Computed values

We ran r²SCAN on NiRu3 in Fm-3m and found that its formation energy from the elements is 0.43 eV atom⁻¹.